Calculated properties

A two-dimensional (2D) nanosheet of CdI2-type hafnium disulfide (2-layer) was studied in optB88-vdW, where its electron affinity (EA) equals 5.38 eV.
Within HSE06@PBE, a two-dimensional (2D) nanosheet of SeTeW [#164] (1-layer) (remark: doubtful) is found to have an electron affinity (EA) of 2.84 eV.
the thortveitite-type indium disilicate (110) surface (15.6 Å thick) was studied in LDA, where its electron affinity (EA) equals 5.39 eV.
Within HSE06@PBE, the CdS2Zn (11-20) surface [#160] (3.9 Å thick) is found to have an electron affinity (EA) of 3.36 eV.
A sheet of Sb2Te3 [Pnma] (1 layer) was studied in HSE06@PBE, where its electron affinity (EA) equals 3.83 eV.
Within rev-vdW-DF2, a neutral v_Se center (site 3 of 4) in a sheet of BiSb3Se4Te2 (20 atoms per supercell) is found to have an electron affinity (EA) of 4.78 eV.
Within PBE, a sheet of GeSb2Te4 (remark: doubtful) is found to have an electron affinity (EA) of 4.84 eV.
Within PBE, the Al2N3Sc (0001) surface [#164] (12.7 Å thick) is found to have an electron affinity (EA) of 1.45 eV.
the Al3AsP2 (11-20) surface [#156] (3.9 Å thick) was studied in RPBE+D3, where its electron affinity (EA) equals 3.63 eV.
The (010) surface of InGa3P2As2 [Cm] (10.0 Å film) was studied in PBE+D3(BJ), where its electron affinity (EA) equals 4.19 eV.
the C2SiTi (11-20) surface [#156] (9.7 Å thick) was studied in RPBE, where its electron affinity (EA) equals 3.12 eV.
Within LDA, a two-dimensional (2D) nanosheet of Pt2Se3Te3Zr [#8] (1-layer) (remark: doubtful) is found to have an electron affinity (EA) of 4.54 eV.
A two-dimensional (2D) nanosheet of MoTe4W [#8] (2-layer) was studied in optB88-vdW (remark: doubtful), where its electron affinity (EA) equals 3.11 eV.
A two-dimensional (2D) nanosheet of gallium(II) sulfide (GaS) [#160] (3-layer) was studied in LDA, where its electron affinity (EA) equals 4.24 eV.
Within PBE+D3(BJ), a two-dimensional (2D) nanosheet of CdCl6Ge [#146] (2-layer) (remark: doubtful) is found to have an electron affinity (EA) of 5.21 eV.
the As5Ga2In3 (11-20) surface [#8] (8.4 Å thick) was studied in r²SCAN, where its electron affinity (EA) equals 3.88 eV.
Within r²SCAN, the (11-20) surface of Cd2SeTe [P3m1] (6.7 Å film) is found to have an electron affinity (EA) of 3.76 eV.
the BrCl3Li4 (11-20) surface [#166] (7.4 Å thick) was studied in PBEsol, where its electron affinity (EA) equals 1.35 eV.
A two-dimensional (2D) nanosheet of indium monosulfide (InS) [#194] (3-layer) was studied in HSE06@PBE, where its electron affinity (EA) equals 4.51 eV.
the half-Heusler NiSiTi (110) surface (3.9 Å thick) was studied in PBE, where its electron affinity (EA) equals 3.98 eV.
Within PBE, the orthorhombic magnesium silicon nitride (010) surface [#33] (9.7 Å thick) is found to have an electron affinity (EA) of 2.59 eV.
Within PBE, the bismuth-I (11-20) surface (6.9 Å thick) is found to have an electron affinity (EA) of 4.25 eV.
Within PBE, the chalcopyrite copper gallium diselenide (110) surface (8.1 Å thick) is found to have an electron affinity (EA) of 4.15 eV. When CuGaSe2 (I-42d) is measured, the electron affinity is 4 eV.
A two-dimensional (2D) nanosheet of Cl4MnZn [#12] (2-layer) was studied in rVV10, where its electron affinity (EA) equals 4.74 eV.
Within PBEsol, the (11-20) surface of InGaNAs [P3m1] (3.8 Å film) is found to have an electron affinity (EA) of 3.61 eV.
A thin (100)-oriented layer of AsGa2InP2 (thickness t ≈ 8 Å (ordered-cell indices), Sb substitution at the outermost As sites) was studied in LDA, where its electron affinity (EA) equals 3.96 eV.
Within PBEsol, the N2OZr2 (001) surface [#62] (16.8 Å thick) is found to have an electron affinity (EA) of 4.09 eV.
Within HSEsol, the (0001) surface of beta-Si3N4 [P63/m] (4.4 Å film) is found to have an electron affinity (EA) of 4.25 eV. In experiments on Si3N4 (amorphous), the electron affinity is 2 eV.
A sheet of WMoSe4 [Pmmn] (5 layers) was studied in PBE, where its electron affinity (EA) equals 4.00 eV.
Within HSE06+D3(BJ), a (001) slab of aluminum nitride (AlN) [#225] (22.2 Å thick) is found to have an electron affinity (EA) of 1.02 eV. In experiments on AlN (P63mc), the electron affinity is 1.9 eV.
A (11-20) slab of rubidium hexafluoroarsenate (RbAsF6) [#148] (3.8 Å thick) was studied in LDA, where its electron affinity (EA) equals 3.46 eV.
Within revPBE, the BaIO2Sc (100) surface [#63] (6.0 Å thick) is found to have an electron affinity (EA) of 3.04 eV.